[r2SCAN] (001) triclinic Ir₆GaY₁₇O₃₆ surface in P1: surface energy = 1.3 J/m2
[band alignment (HSE06, as a correction to r²SCAN+rVV10)] (101̄0) cinnabar-type mercury telluride surface: margin for making hydrogen at pH 7 by HSE06 = -0.08 eV, margin for making oxygen at pH 7 by HSE06 = -0.31 eV, limiting margin for splitting neutral water by HSE06 at the most stable face = -0.31 eV
[r2SCAN] monoclinic MoV₁₅C₈ in Cm: net moment = 0.0 μB/atom
[r²SCAN+rVV10] (212) tetragonal In₃Fe surface in P4₂/mnm: surface energy = 0.9 J/m2
[HSE06+D3] rhombohedral Mg₂TeI₂ in R3̄m: volume = 29 Å³/atom
[r2SCAN] tetragonal AlCdZr₂ in P4/mmm: energy of formation = -0.3 eV/atom
[r2SCAN] orthorhombic OsZrP in Pnma, He interstitial (Heᵢ): binding energy of one added He atom = -3.42 eV, volume that one added He atom takes up = 5.6 Å³, change of the cell's net moment with one He atom added = 0.00 μB
[r²SCAN+U with 2.5 eV on Cr] CrSbO4 in Cmmm, face: (0 1 0), u: Cr 2.5: overpotential of oxygen evolution = 0.20 V, free energy of the step from OH to O = 1.43 eV, free energy of adsorbed OH = 1.42 eV
[r²SCAN+rVV10] Ta2TeS3 in Imm2: energy of formation = -1.0 eV/atom
[learned potential, on a structure that it relaxed and DFT didn't] (001) tetragonal MoTa₄C₄ surface in I4/m: adsorption energy of CO by a learned potential, on a structure that it relaxed and DFT didn't = -1.79 eV
[HSE06] CaTiO3 in R3c: theoretical band gap = 4.4 eV; vs observed: CaTiO3 (Pnma): band gap 3.4 eV (n-type)
[r2SCAN] MnFe3Al4 in I4/mmm, (110) surface: adsorption energy of whole H2O in r2SCAN = -0.45 eV